compound & case & method & remark & electron-impact total ionization cross section (TICS) at 12 eV [Å²] & electron-impact total ionization cross section (TICS) at 15 eV [Å²] & electron-impact total ionization cross section (TICS) at 20 eV [Å²] & electron-impact total ionization cross section (TICS) at 30 eV [Å²] & electron-impact total ionization cross section (TICS) at 50 eV [Å²] & electron-impact total ionization cross section (TICS) at 70 eV [Å²] \\
\hline
gaseous BH2(OMe) & name: methoxyborane & binary-encounter-Bethe (BEB) theory on G0W0 levels//ωB97X-D3(BJ) & not checked against measurements & 0.0230 & 0.543 & 2.00 & 4.41 & 6.52 & 7.06 \\
gaseous NiOCl & name: chlorooxonickel & binary-encounter-Bethe (BEB) theory on G0W0 levels//ωB97X-D3(BJ) & not checked against measurements & 0.0842 & 0.941 & 2.57 & 4.86 & 7.04 & 7.76 \\
gaseous SnMe2(OH)2 & name: dihydroxodimethyltin & binary-encounter-Bethe (BEB) theory on G0W0 levels//ωB97X-D3(BJ) & not checked against measurements & 0.276 & 1.56 & 4.77 & 9.35 & 13.2 & 14.1 \\
gaseous NbCl4(NEtMe) & name: tetrachloro(ethylmethylamido)niobium & binary-encounter-Bethe (BEB) theory on G0W0 levels//ωB97X-D3(BJ) & not checked against measurements & 0.804 & 4.40 & 11.4 & 20.9 & 28.2 & 29.5 \\
gaseous NEt & name: ethylnitrene & binary-encounter-Bethe (BEB) theory on G0W0 levels//ωB97X-D3(BJ) & not checked against measurements & 0.0885 & 0.617 & 2.21 & 4.73 & 6.93 & 7.47 \\
gaseous S2F2 & name: disulfur difluoride & binary-encounter-Bethe (BEB) theory on G0W0 levels//ωB97X-D3(BJ) & not checked against measurements & 0.175 & 0.852 & 2.38 & 5.06 & 7.62 & 8.43 \\
gaseous butyrolactone & name: γ-butyrolactone & binary-encounter-Bethe (BEB) theory on G0W0 levels//ωB97X-D3(BJ) & not checked against measurements & 0.154 & 0.922 & 3.26 & 7.27 & 11.1 & 12.2 \\
gaseous MoF5(SH) & name: pentafluoro(sulfanyl)molybdenum & binary-encounter-Bethe (BEB) theory on G0W0 levels//ωB97X-D3(BJ) & not checked against measurements & 0.0698 & 0.605 & 2.81 & 7.04 & 11.3 & 12.9 \\